DFT results

Q: What does r2SCAN give for the Be3 O12 Si3 Zn4(221) surface (P-43n, cubic) (remark: may be polar)?
A: The surface energy σ is 1.10 J/m2.

Q: What does r2SCAN give for Fe1 O42 P12 Si5 (P-1, triclinic) (remark: the magnetic order is undecided)?
A: The magnetization M is 0.07 μB per atom.

Task: estimate the r2SCAN+U+rVV10 result for Cu1 O4 Re1 (P-1, triclinic).
Answer: magnetization M 0.00 μB per atom

Task: estimate the r2SCAN+rVV10 result for ordered Zr1.5Ti1.5W2S10 (P3, trigonal).
Answer: magnetization M 0.00 μB per atom